Simulation summary

alpha-quartz germanium(IV) oxide, pair made of interstitial H and Y substituting for Ge / DFT (r2SCAN) (remark: the host may rearrange around Y_Ge–H_i(-2); at or just beyond a band edge in HSE06) / transition level above valence band (0/-2): 4.47 eV
CmH2Br in R-3m, rhombohedral / r²SCAN+rVV10 / layer electron affinity: 3.83 eV / layer thickness between outermost nuclei: 7.22 Å / layer strain when freed: 0.0 % / layer spacing in the crystal: 10.36 Å / shortest contact between layers: 3.85 Å
ZrP2S6 in P42/m, tetragonal, F substituting for S, Wyckoff 4j, x = 0.18, y = 0.84, z = 0 / r²SCAN with HSE06 band edges / transition level above valence band (+1/-1): 1.51 eV / transition level below conduction band (+1/-1): 1.00 eV
YPS in P21/m, monoclinic, (011)-oriented surface, top layer O, then O, from the bulk band edges / DFT (r2SCAN) / ionization energy: 8.1 eV
LaSbS2Br2 in P21/c, monoclinic / r²SCAN+rVV10 / layer electron affinity: 3.33 eV / layer thickness between outermost nuclei: 7.13 Å / layer spacing in the crystal: 8.35 Å / shortest contact between layers: 3.18 Å
Cu2ZnSnSe4 in I-42m, Sn on Zn's site, in the growth that favours it most / r²SCAN with HSE06 band edges (remark: further charges may be stable) / formation energy with Fermi level in mid gap: 0.85 eV
brannerite-type zinc metavanadate, Li substituting for Zn / r²SCAN with HSE06 band edges / transition level above valence band (+3/+2): 0.07 eV / transition level below conduction band (+3/+2): 3.75 eV
K2H7P3O9 in P-1, triclinic, (010)-oriented surface, top layer H, then KH / DFT (r2SCAN) / tensile surface stress averaged over directions: -0.1 N/m